Task: estimate the r2SCAN result for rhombohedral Ir1 K1 S2 (R-3m).
Answer: energy of formation -0.88 eV/atom

Q: What does r2SCAN give for monoclinic K2 La1 O4 Tl1 (P2/m)?
A: The energy of formation is -1.98 eV/atom.

Task: estimate the r2SCAN result for tetragonal Ba5 In4 Sr4 (I4/m).
Answer: energy of formation -0.39 eV/atom

Q: What does r2SCAN give for orthorhombic Au1 Er1 (Cmcm)?
A: The energy of formation is -1.00 eV/atom.

Task: estimate the r2SCAN result for Y2PdSi (Amm2).
Answer: energy of formation -0.90 eV/atom

Q: What does r2SCAN give for cubic Cr1 Fe2 Ge1 (F-43m)?
A: The energy of formation is 0.02 eV/atom.

Task: estimate the r²SCAN+rVV10 result for orthorhombic C8H12S2 (Cmce).
Answer: energy of formation -0.03 eV/atom

Task: estimate the r2SCAN result for tetragonal Pt1 Ti1 Zr2 (P4/mmm).
Answer: energy of formation -0.57 eV/atom

Task: estimate the r2SCAN result for tetragonal Al4 Au3 Ba2 In1 (P-4m2).
Answer: energy of formation -0.58 eV/atom

Task: estimate the r²SCAN+rVV10 result for triclinic Ca1 Cl8 Li2 Np1 (P-1).
Answer: energy of formation -2.29 eV/atom

Task: estimate the r2SCAN result for NbPt2Cu (Pmmn).
Answer: energy of formation -0.60 eV/atom

Q: What does r2SCAN give for orthorhombic Al6 Ir5 Pt1 (Cmmm)?
A: The energy of formation is -1.01 eV/atom.

Task: estimate the r2SCAN result for 8H perovskite NaBa4Ru3O12.
Answer: energy of formation -2.14 eV/atom

Q: What does r²SCAN+rVV10 give for KSbP2Se6 (P21)?
A: The energy of formation is -0.44 eV/atom.

Q: What does r²SCAN+rVV10 give for rhombohedral Pa1 Pu3 S8 Tl3 (R-3m)?
A: The energy of formation is -1.58 eV/atom.

Task: estimate the r²SCAN+rVV10 result for C14H10BrNS (P-1).
Answer: energy of formation 0.02 eV/atom

Q: What does r²SCAN+rVV10 give for Pb7TeBr12 (R-3)?
A: The energy of formation is -0.94 eV/atom.

Task: estimate the r2SCAN result for orthorhombic Cu1 Mg2 N1 (Cmcm).
Answer: energy of formation -0.41 eV/atom

Q: What does r²SCAN+rVV10 give for hexagonal Ba3 P4 Sb2 Sr3 (P-62m)?
A: The energy of formation is -1.22 eV/atom.

Task: estimate the r2SCAN result for orthorhombic Fe3 Ga2 Ni3 (Pmmm).
Answer: energy of formation -0.19 eV/atom

Task: estimate the r2SCAN result for Ru3IrGa4 (Pmmm).
Answer: energy of formation -0.38 eV/atom

Task: estimate the r²SCAN+rVV10 result for monoclinic Li1 O2 Pb1 Rb1 (C2/m).
Answer: energy of formation -1.57 eV/atom

Q: What does r2SCAN give for monoclinic Bi1 Cs1 K1 O3 (C2/c)?
A: The energy of formation is -1.37 eV/atom.

Task: estimate the r2SCAN result for Ba2Ni2Zn7 (P-1).
Answer: energy of formation -0.18 eV/atom

Q: What does r2SCAN give for monoclinic Na3 Pa2 Se6 Ti1 (C2/m)?
A: The energy of formation is -1.50 eV/atom.

Q: What does r2SCAN give for orthorhombic La6 Sn1 Zn5 (Cmmm)?
A: The energy of formation is -0.41 eV/atom.

Task: estimate the r2SCAN result for monoclinic Mg3 Pd7 Si4 (C2/m).
Answer: energy of formation -0.62 eV/atom

Q: What does r2SCAN give for Au3Zn2Ga2 (C2/m)?
A: The energy of formation is -0.17 eV/atom.

Task: estimate the r2SCAN result for tetragonal Cu4 Mn1 Sc5 (P4/mmm).
Answer: energy of formation -0.22 eV/atom

Task: estimate the r2SCAN result for trigonal Cd1 S14 Si2 Y6 (P3).
Answer: energy of formation -1.83 eV/atom

Task: estimate the r²SCAN+U result for tetragonal Mo1 O6 Sr2 V1 (I4/mmm).
Answer: energy of formation -2.78 eV/atom

Task: estimate the r2SCAN result for tetragonal In1 Sc1 Y1 (I4mm).
Answer: energy of formation -0.40 eV/atom